Computed values

GaAlSe3 (gallium aluminum selenide) (No. 159)
functional: r2SCAN+rVV10
ΔH_f: -0.82 eV atom⁻¹